crystal	symmetry	case	method	remark	result
InGaZnO<sub>4</sub> (indium gallium zinc oxide)	P2/m	nitrogen–zinc complex (N<sub>O</sub>–Zn<sub>Ga</sub>), Ga and Zn ordered in rows, charge +3, C1 symmetry	r2SCAN meta-GGA	-	mean separation of the defect's nitrogen atom from 2 neighbouring oxygen atoms 1.362 angstrom; total spin magnetic moment 1 Bohr magnetons
SiO<sub>2</sub> (amorphous)	-	reaction Si-O + H2O → Si-OH + H-O of one molecule with one Si-O bond, lowest found in a search over such bonds	PBE0-D3(BJ) on r2SCAN+rVV10 geometries	barely checked against measurements; a learned potential made the glass; probably about 0.2 eV too low, to judge by coupled cluster on molecules; the attacked bond doesn't fully break	transition-state energy relative to the gas-phase molecule and pristine glass 0.47 eV